compound; case; method; remark; log10 of the uptake rate ratio of Mo(110) to SiO₂ at 250 °C
bare Mo(110) versus amorphous SiO2 with 4.1 OH per nm²; "initial uptake of MoO2Cl2 after the inhibitor (dimethylamino)trimethylsilane (100 Pa; a full layer wherever it stays), precursor at 10 Pa"; transition-state theory on rev-vdW-DF2//r2SCAN+rVV10 (no better than guessing on published processes); "this method missed its lab check on sticking probabilities; first steps on ideal surfaces, not a film's selectivity; one patch of a glass that a learned potential made; the slab has a lower form; this approach missed its lab check on selectivity; uptake on Mo(110) may be too high"; 14.7